[DFT (PBEsol)] MgIn2 [P-62m]: ρab (phonon-limited, 300 K) = 12.51 μΩ-cm, ρph(300 K) along c = 12.63 μΩ-cm, electron-phonon coupling constant λ = 0.857, electronic MFP λe (T = 300 K) = 6.995 nm
[hybrid DFT (HSE06)] CFeY2Zn [P4/mmm], uniaxial [110] strain of +2.4%: volume per atom = 18 Å³/atom
[SevenNet-l3i5 (machine-learned potential)] CdAlSbSe [R3m]: lowest zone-center optical phonon frequency (negative if imaginary) = 40.03 cm^-1
[r²SCAN+D3(BJ)] NbO5V [P21/m] (remark: doubtful): direction-averaged hole mass mh (harmonic mean) = 2.223 mₑ
[DFT (PBEsol)] Cl6HgInTl [P312]: static dielectric constant κ = 12
[hybrid DFT (HSE06)] Sn2SiGe2 [R3m]: volume per atom = 27 Å³/atom
[DFT (r2SCAN)] scheelite-type HfO4Si [I41/a], -1.2% (110) biaxial strain: cell length c = 10.34 Å, crystallographic density Dx = 7.831 g/cm3, mean distance to the closest neighbouring atom = 1.723 Å, shortest Si–X distance (X in the first shell) = 1.642 Å, largest Si–ligand distance in the first coordination shell = 1.649 Å, (110) out-of-plane strain = 0.889 % [measured: unstrained HfO4Si (scheelite type, I41/a): a = 4.719, c = 10.433 Å, density = 7.76 g/cm³]
[EV93] CaF4Ge [Amm2]: electron band mass = 0.62 mₑ
[DFT-LDA] RbNa2H3 [Immm]: calculated band-gap energy = 2.8 eV
[DFT (r2SCAN)] NbRuIr2 [P4/mmm]: cell parameter a = 3.881 Å, cell length c = 3.905 Å, crystallographic density Dx = 16.33 g/cm3, mean distance to the closest neighbouring atom = 2.744 Å
[DFT (r2SCAN)] CuF2O2Sr2 [I4/mmm]: ΔHf = -2.9 eV per atom
[HISS] anti-ReO3-type NNa3 (remark: without LO-TO splitting): ω_max(Γ) = 398 cm^-1
[hybrid DFT (HSE06)] H6LaRh [R-3m]: electron band mass = 0.50 mₑ
[r²SCAN+D3(BJ)-ATM+SOC] Hf2S6Zr [Cm], uniaxial [100] strain of -1%: volume per atom = 22 Å³/atom
[DFT (PBEsol)] PbZrO3 [R3c]: Voigt–Reuss–Hill shear modulus = 54.17 GPa, Young's modulus (Voigt–Reuss–Hill average) = 140.0 GPa, elastic stiffness constant C11 = 222.5 GPa, elastic stiffness constant C12 = 105.5 GPa, elastic stiffness constant C13 = 61.11 GPa, elastic stiffness constant C33 = 148.8 GPa
[r²SCAN+D4] CaCsP [P4/nmm], -0.5% (001) biaxial strain (remark: without LO-TO splitting): ω_max(Γ) = 249 cm^-1